Within HSE06+D3, BrClO₄ (P2₁, #4) is found to have a theoretical band gap of 3.92 eV.